DFT (PBE) predicts that a Sb_Ge center (site 2 of 2) in Pt2Ge (P31m, No. 157) (1 out of 9) has a unit-cell parameter a of 6.928 angstrom, a cell parameter along the c axis of 3.521 angstrom, an average nearest-neighbor distance at the 9-coordinate dopant site of 2.720 angstrom and a volume change per atom of 2.604 %.

DFT (PBEsol) gives a Ce_Si center (site 1 of 2) in GeSi2N4 (P21/m, No. 11) (1 out of 8) a unit-cell parameter a of 8.063 angstrom, a b of 3.042 angstrom, a cell parameter along the c axis of 7.902 angstrom, an average nearest-neighbor distance at the 4-coordinate dopant site of 2.109 angstrom and a volume change per atom of 6.591 %.

DFT (PBEsol) predicts that a 2D sheet of MoS2 has a unit-cell parameter a of 3.140 angstrom, a mean nearest-neighbour (NN) spacing of 2.391 angstrom, a distance between the outermost atomic planes of 3.118 angstrom and a mean interatomic distance between molybdenum and its 6 nearest neighbouring atoms of 2.391 angstrom.

DFT (PBEsol) gives ordered Hf0.75Ti0.25O2 (Immm, No. 71) a unit-cell parameter a of 6.276 angstrom, a b of 6.727 angstrom, a cell parameter along the c axis of 6.730 angstrom, a ρ of 8.314 g cm⁻³, a mean nearest-neighbour (NN) spacing of 2.008 angstrom and a shortest interatomic distance of 1.970 angstrom.